First-principles data

Formula	Symmetry	Case	Theory	Result
Nb5WSn2	P-4m2	-	r2SCAN+SOC	D(E) averaged from about 0.2 eV below to about 0.2 eV above E$_F$ 0.985 states/eV per atom
cubic TiAu$_2$Zn	Fm-3m, cubic	-	r2SCAN-L	D(E) averaged from about 0.2 eV below to about 0.2 eV above E$_F$ 0.563 states/eV per atom; mean Fermi velocity ⟨v$_F$⟩ 4.726 10⁵ m/s
tetragonal MoNbAl$_2$	P4/mmm, tetragonal	-	r2SCAN+rVV10	D(E) averaged from about 0.2 eV below to about 0.2 eV above E$_F$ 0.591 states/eV per atom; mean Fermi velocity ⟨v$_F$⟩ 5.779 10⁵ m/s; Drude plasma energy ħω_p averaged over directions 6.762 eV; ħω_p,ab 6.915 eV; Drude plasma energy ħω_p along the c axis 6.446 eV; ⟨ρλ⟩ (orientational average) 7.972 10⁻¹⁶ Ω m²
Mg3ScS4	Cmmm	-	DFT (LDA)	D(E) averaged from about 0.2 eV below to about 0.2 eV above E$_F$ 0.361 states/eV per atom
MgRh5	R32	-1.2% biaxial strain in the (0001) plane	WC	D(E) averaged from about 0.2 eV below to about 0.2 eV above E$_F$ 1.422 states/eV per atom
cubic ZrV$_3$C$_4$	Pm-3m, cubic	-	DFT (LDA)	D(E) averaged from about 0.2 eV below to about 0.2 eV above E$_F$ 0.533 states/eV per atom
tetragonal Pt$_5$Mg	P4/mmm, tetragonal	-	LDA+SOC	D(E) averaged from about 0.2 eV below to about 0.2 eV above E$_F$ 1.153 states/eV per atom
cubic perovskite BaMoO$_3$	Pm-3m, cubic	-	SCAN	D(E) averaged from about 0.2 eV below to about 0.2 eV above E$_F$ 0.378 states/eV per atom